Calculated properties

| Compound | Symmetry | Theory | Calculated excess of the least direct gap over the band gap by DD-RSH-CAM [eV] |
|---|---|---|---|
| Ge3F8 | P2_1/c, #14 | DD-RSH-CAM with spin-orbit coupling | 0.07 |
| Ta3YO9 | P2_1/m, #11 | DD-RSH-CAM with spin-orbit coupling | 0.16 |
| Y3BiS6 | P21/m | DD-RSH-CAM with spin-orbit coupling | 0.05 |
| 2H-TaNaS2 | - | DD-RSH-CAM with spin-orbit coupling | 0.87 |